First-principles data

r2SCAN+rVV10 gives fluorine-modified β-Si₃N₄(10-10), obtained from the clean surface by replacing 3.0 N/nm² with 3 F apiece (1.32 nm² supercell) (remark: a rebuilt layer, which a real surface needn't reach) a vacuum potential energy step change from the unmodified surface, relative to the deep-slab potential of 0.78 eV.
HSE06//r2SCAN+rVV10 predicts that OH/H-terminated Si(100)-(2×1), one OH and one H per dimer with the OH all on one side of the row, with 1.7 OH per nm² replaced by F (1.18 nm² supercell) (remark: r2SCAN+rVV10 missed its lab check on level shifts) has a vacuum potential energy step change from the unmodified surface, relative to the deep-slab potential of 0.49 eV.
HSE06//r2SCAN+rVV10 predicts that initially clean m-HfO₂(-111) with substitutional S_O at an areal density of 3.1 nm⁻² (1.31 nm² supercell) has a vacuum potential energy step change from the unmodified surface, relative to the deep-slab potential of 0.95 eV.
r2SCAN+rVV10 predicts that 4H-SiC(0001), with one H on each top Si atom, after adsorbing 4.1 HCl per nm² (0.98 nm² cell) (remark: a rebuilt layer, which a real surface needn't reach; on the hexagonally stacked one of this polytype's two terraces; this method missed its lab check on level shifts) has a vacuum potential energy step change from the unmodified surface, relative to the deep-slab potential of 0.47 eV.
rev-vdW-DF2//r2SCAN+rVV10 predicts that an otherwise bare In₂O₃(111) slab in the bixbyite structure carrying 1.7 adsorbed HCl per nm² (1.78 nm² supercell) has a vacuum potential energy step change from the unmodified surface, relative to the deep-slab potential of -0.07 eV.
HSE06//r2SCAN+rVV10 gives m-ZrO₂(-111), clean before modification, with 1.5 O nm⁻² converted to 2 Br each (1.33 nm² supercell) a vacuum potential energy step change from the unmodified surface, relative to the deep-slab potential of 0.77 eV.
rev-vdW-DF2//r2SCAN+rVV10 predicts that initially bare α-MoO3(010), after adsorbing 5.4 HF per nm² (1.29 nm² cell) (remark: a rebuilt layer, which a real surface needn't reach; the slab may be too thin) has a vacuum potential energy step change from the unmodified surface, relative to the deep-slab potential of -0.77 eV.
r2SCAN+rVV10 gives (0001)-oriented α-Al₂O₃ with 2.9 HCl/nm² adsorbed on a previously adsorbate-free surface (1.37 nm² supercell) a vacuum potential energy step change from the unmodified surface, relative to the deep-slab potential of 2.04 eV.
RPBE//r2SCAN+rVV10 predicts that the reconstructed clean β-Ga₂O₃(010) surface after adsorption of 14.6 H/nm² (1.37 nm² supercell) (remark: a rebuilt layer, which a real surface needn't reach) has a vacuum potential energy step change from the unmodified surface, relative to the deep-slab potential of -1.78 eV.
r2SCAN+rVV10 predicts that the initially bare GaN(10-10) surface at HF coverage of 4.1 nm⁻² (0.99 nm² supercell) has a vacuum potential energy step change from the unmodified surface, relative to the deep-slab potential of 1.42 eV.
rev-vdW-DF2//r2SCAN+rVV10 gives initially bare Si0.5Ge0.5(100), with buckled dimers (p(2×2)), after adsorbing 1.6 HF per nm² (1.23 nm² supercell) (remark: one random arrangement of the alloy; r2SCAN+rVV10 missed its lab check on level shifts) a vacuum potential energy step change from the unmodified surface, relative to the deep-slab potential of 0.38 eV.
RPBE//r2SCAN+rVV10 predicts that InGaZnO₄ (amorphous, initially bare) after 2-for-1 substitution of F for O at 1.7 O sites per square nanometer (1.16 nm² supercell) (remark: one patch of a glass that a learned potential made) has a vacuum potential energy step change from the unmodified surface, relative to the deep-slab potential of 0.19 eV.